Calculated properties

With HSE, we obtain for Al2SeSTe (space group Cc) a median photon energy of the optical transitions of 6.635 eV.
Calculations on titanium trialuminide (space group Fmmm) with EAM (force field) (remark: doubtful: it relaxed to a cell whose proportions differ from the given one's by over 8%) yield a volume of 17 A^3/atom.
With GGA-PBEsol, we obtain for In_Mg in MgGa2Se2Te2 (space group C2) (1 out of 5) (remark: doubtful) a ΔE_sub of 1.8 eV.
With HSE, we obtain for the (010) surface plane of Pb4SnS4Se (space group Cm) (8.4-Å-thick slab) a calculated bandgap of 1.8 eV.
Calculations on SnZrO3 (space group R-3) with r²SCAN+rVV10 yield a formation enthalpy of -2.7 eV/atom.
Calculations on neutral B_i in Ca2Pt3AuGe4 (space group P-4m2) (30 atoms per supercell, pure elements as reference) with GGA-PBEsol yield a formation enthalpy of 2.0 eV.
Calculations on the (100) surface plane of SmScSi (space group I4/mmm) (8.5-Å-thick slab) with GGA-PBEsol yield a surface energy per unit area of 1.2 J/m^2.
With r²SCAN, we obtain for neutral V_Zn (site 4 of 7) in CaPdZn11 (space group P-1) (26 atoms per supercell, pure elements as reference) a formation enthalpy of 0.8 eV.
With optB88-vdW, we obtain for S substituting for Se (site 2 of 4) in InGaSe2 (space group P-6m2) (1 in 24) (remark: doubtful: it includes the strain energy of another functional's geometry) a ΔE_sub of -0.3 eV.
Calculations on the (100) surface of SrNiSiN (space group P4/nmm) (5.6 Å film) with GGA-PBEsol yield a DOS near E_F (about ±0.2 eV) of 0.415 states/eV per atom.
Calculations on neutral V_Co (12-fold site) in Mg2LaCo9 (space group C2/m) (36-atom host supercell) with GGA-PBEsol yield a mean radial shift ⟨Δr⟩ of the defect's first neighbours (negative if inward) of 0.019 Å and a largest host-atom relaxation distance of 0.361 Å.
With MACE-MPA-0 (machine-learned potential), we obtain for MgZnVO4 (space group Imma) a Voigt–Reuss–Hill shear modulus of 57.43 GPa, a Hill-averaged Young's modulus of 153.3 GPa, a highest zone-center phonon frequency of the computed cell of 717.4 cm^-1, a VRH Poisson's ratio of 0.335, a longitudinal wave speed c_L in a polycrystal of 7.226 km/s and a S-wave velocity of the polycrystalline material of 3.602 km/s.
Calculations on neutral C_i in AlB2-type molybdenum diboride (24-atom host supercell) with r²SCAN yield a DOS near E_F (about ±0.4 eV) of 0.332 states/eV per atom.
With PET-OMAD-S (machine-learned potential), we obtain for Pb_Ge (next to 1 S) in SnGe3S2Te2 (space group Pm) (1 out of 12) a ΔE_sub of -0.5 eV.
Calculations on TaNb2VN4 (space group P3m1) with MACE-MPA-0 (machine-learned potential) yield a K_0 of 327 GPa.
With GGA-PBEsol, we obtain for Sn_V in V4AlSe8 (space group F-43m) (1 out of 8) (remark: doubtful: the cells may be in different spin or electronic states, so their differences needn't come from the stated change) a ΔE_sub of 1.7 eV.
With PET-OMat-S (machine-learned potential), we obtain for the (11-20) surface plane of dipotassium ditelluride (space group P6_3/mmc) (5.6-Å-thick slab) a surface energy per unit area of 0.2 J/m^2.
Calculations on the (100) surface plane of LaPtAlSi2 (space group I4mm) (10.9-Å-thick slab) with GGA-PBEsol yield an electron work function of 3.9 eV.
With rev-vdW-DF2, we obtain for CaAu2Al (space group R-3m) (remark: doubtful: it includes the strain energy of another functional's geometry) a formation enthalpy of -0.7 eV/atom.
Calculations on Se_S (site 1 of 3) in a sheet of InAlS3 (1 out of 24) with GAM yield a calculated largest eigenvalue gap in the neighborhood of the Fermi level of 2.368 eV and a calculated ε(lowest unoccupied) − ε(highest occupied) of 2.368 eV.
With r²SCAN, we obtain for Cl_S (site 2 of 4) in SnBi4S7 (space group P-3m1) (1 out of 21) a calculated largest eigenvalue gap in the neighborhood of the Fermi level of 0.865 eV and a calculated ε(lowest unoccupied) − ε(highest occupied) of 0.000 eV.
With r²SCAN, we obtain for Ti2Ir9Ni (space group P4/mmm) a DOS near E_F (about ±0.4 eV) of 0.897 states/eV per atom.
With HSE, we obtain for the (10-10) surface of Pt3Bi4Te2 (space group P31m) (18.3 Å film) (remark: doubtful: it includes the strain energy of another functional's geometry) a surface energy per unit area of 0.6 J/m^2.
With optB86b-vdW, we obtain for the (010) surface plane of Mg2ZrO4 (space group C2/m) (8.3-Å-thick slab) a valence band maximum below the vacuum level of 4.5 eV.
Calculations on ScZr4N (space group P-1) with MS1 yield a DOS near E_F (about ±0.4 eV) of 0.895 states/eV per atom.
With rev-vdW-DF2, we obtain for neutral Ge_Pt in IrPtGe (space group F-43m) (24-atom host supercell) a DOS near E_F (about ±0.4 eV) of 0.292 states/eV per atom.
Calculations on the (110) surface plane of YRhPdZn (space group F-43m) (11.4-Å-thick slab) with optB86b-vdW (remark: doubtful: it includes the strain energy of another functional's geometry) yield a surface energy per unit area of 1.4 J/m^2.
Calculations on Na_Ca in CaAuIn2 (space group Cmcm) (1 out of 8) with HSE (remark: doubtful) yield a ΔE_sub of 1.1 eV.
With PBEsol+DMFT, we obtain for a (111) film of Cs2MnBr6 (about 12 Å thick (on the ordered crystal's own axes), with Tl for the outermost Cs) a maximum long-time d-shell magnetic moment in the paramagnetic phase of 3.355 Bohr magnetons and a largest instantaneous d-shell moment m_inst of 3.562 Bohr magnetons.
With PET-OMat-S (machine-learned potential), we obtain for Hf2BN (space group Cmcm) a formation enthalpy of -1.3 eV/atom.
With r²SCAN, we obtain for the (100) surface plane of YNbSi (space group P4/nmm) (11.9-Å-thick slab) an electron work function of 3.7 eV.
Calculations on Ca2MgCoRh (space group C2/c) with MACE-MPA-0 (machine-learned potential) yield a K_0 of 45 GPa.